DFT results

Compound & Symmetry & Theory & Hole effective mass along the b axis [m0] & mh* normal to the bc plane [m0] & m*h,∥c [m0] \\
\hline
ZnFe₂Cl₈ & #12 & r2SCAN+U+rVV10 & 2.5 & 3.8 & 12 \\